Calculated properties

We ran r²SCAN on Al2TaC3 [P-3m1] and found that its average DOS within approximately ±0.2 eV of the Fermi level is 0.281 states/eV per atom.